First-principles data

* Au4Ag3Cu2 in C2/m: r²SCAN ρλ figure of merit along the worst transport axis 11.7 ×10⁻¹⁶ Ω m²